Calculated properties

[r2SCAN] Mn2CoH6 in Fm-3m: strain at the best simple match to hexagonal BN(0001) that keeps its symmetry = 2.3 %